Simulation summary

1T-niobium disulphide (#164), Ge_{S}, 1 out of 18 / r2SCAN+D3(BJ) / mean density of states in a window of roughly ±0.4 eV centred on EF: 0.502 states/eV per atom